HSE predicts that RuOsTe4 (P2/m) has a computed least direct gap of 1.56 eV, a computed band gap with spin-orbit coupling of 0.99 eV and a computed least direct gap with spin-orbit coupling of 1.59 eV.
HSE predicts that ordered Cs1.5Na0.5NpSe3 (C2/m) has a computed least direct gap of 2.33 eV.